Simulation summary

Crystal & Space group & Functional & Remark & ΔH_mix relative to AsSeCl (C2/m) and AsTeCl (C2/m) [meV/atom] \\
\hline
As4TeSe3Cl4 & P1, No. 1 & PET-OMat-S+D3(BJ) (machine-learned potential) & doubtful: the cell and its end members may not have kept one structure & 4.465 \\
As4Te3SeCl4 & P1, No. 1 & HSE06+D3(BJ) & doubtful: the cell and its end members may not have kept one structure & 4.762 \\